{"compound": "PbMo3S6", "space_group": "P-6m2", "system": "(0001) surface", "method": "r²SCAN+rVV10", "surface energy per unit area [J/m2]": 0.19}
{"compound": "Mg2SnGeAs4", "space_group": "I-42m, No. 121", "system": "(102) face", "method": "r²SCAN+rVV10", "surface energy per unit area [J/m2]": 0.73}
{"compound": "Ti2C", "space_group": "R-3m", "system": "(0001) surface", "method": "r²SCAN", "surface energy per unit area [J/m2]": 1.97}
{"compound": "TaIrAu", "space_group": "Pnma, No. 62", "system": "(001) face", "method": "r²SCAN", "surface energy per unit area [J/m2]": 2.05}
{"compound": "Tm5Ru2", "space_group": "C2/c", "system": "(11-1) surface", "method": "r²SCAN", "surface energy per unit area [J/m2]": 1.27}
{"compound": "Ga8Te3S5", "space_group": "R3m", "system": "(01-18) surface", "method": "r²SCAN+rVV10", "remark": "perhaps lowered by a distortion", "surface energy per unit area [J/m2]": 0.46}
{"compound": "PdInGa", "space_group": "F-43m, No. 216", "system": "(110) face", "method": "r²SCAN", "surface energy per unit area [J/m2]": 0.93}
{"compound": "AlThF7", "space_group": "P212121", "system": "(001) surface", "method": "r²SCAN", "surface energy per unit area [J/m2]": 0.65}